Calculated properties

[r²SCAN] Pd atom dissolved interstitially in amorphous Ru50Ti50, relaxed from the largest voids, mean over sites (remark: a learned potential made the glass): q_Bader(Pd) at the energy minimum = -1.04 e, Pd Bader volume at the local minimum = 19.0 Å3, local moment on the Pd atom at its resting site = 0 Bohr magnetons, dNN of Pd at its relaxed site = 2.47 Å
[r²SCAN+rVV10//rev-vdW-DF2] Al(CH3)3Cl(a) + WO2Cl(a) → Al(CH3)2Cl(a) + WO2(CH3)Cl(a) on a W(110) surface (remark: this method puts whole depositions too far uphill; a bond is so stretched that an adsorbate may be little more than its pieces): ΔEr (each adsorbed species calculated separately) = 0.33 eV
[PBEsol ΔSCF on r²SCAN+rVV10 geometries] pristine TiN(100), O atom (bonded to C, and to Ti of the surface) of intact adsorbed COS, coverage 0.86 per nm² (remark: its lab check passed, but had no case like this): O 1s binding energy (referenced to the Fermi level, calibrated to one measured line) = 531.35 eV
[rev-vdW-DF2 on r²SCAN+rVV10 geometries] methylated silica glass (SiCOH) with three Si atoms per methyl group (simulation cell Si30C10O55H30), reaction Si-O + H2S → Si-SH + H-O of one molecule with one Si-O bond, at one 1.6 Å bond picked as typical, with the attacked Si bonded to 4 O, and the leaving O to 2 Si at an angle of 145° to the bond (remark: barely checked against measurements; the glass is a bond-switching model; probably about 0.2 eV too low, to judge by coupled cluster on molecules): E(TS) − E(free molecule) − E(empty glass) = 2.40 eV, reaction barrier measured from the molecule's most stable state beside the bond = 2.69 eV
[r²SCAN on r²SCAN+rVV10 geometries] bare Rh(111) surface, Cl atom (bonded to W, and to 2 Rh of the surface; one of 2 alike) of intact adsorbed WCl6, coverage 1.01 per nm² (remark: at best metastable, as a reacted form is lower): Bader effective charge of chlorine in the ground state = -0.42 e, final-state partial charge on Cl from Bader analysis, including the charge of the core hole = -0.04 e, Bader electrons gained by the adsorbate upon core-hole creation (overestimates the charge transfer) = 0.75
[r²SCAN] Ta (space group P42/mnm), Ir migration by the interstitial mechanism: Q_Bader(Ir), lowest-energy state = -2.10 e, Ir magnetic moment in the lowest-energy configuration = 0 Bohr magnetons, ground-state relaxation volume = 20.1 Å3, d_min(Ir-Ta) in the lowest-energy configuration = 2.35 Å
[G0W0 from r²SCAN + r²SCAN relaxation energies] Si2CN4 (space group Aea2), Pt on Si's site (remark: spin-orbit coupling matters here, and is left out; less sure for a partly filled d or f shell; the host's gap may be too narrow; not converged with the cell's size; not checked against measurements): ε(+/0) − Ev = 1.31 eV, ε(0/−) − Ev = 2.68 eV
[HSE] 4H-silicon carbide, Vac_{C}–N_{C} pair, on the hexagonal site of C and the quasi-cubic site of C, net spin 1 μB at charge +2 and 0 μB at charge +1 (remark: the pair isn't bound at some charges): total mass-weighted distortion ΔQ (+2/+1) = 3.15 amu^½ Å, ΔR_max between charge states +2 and +1 = 0.29 Å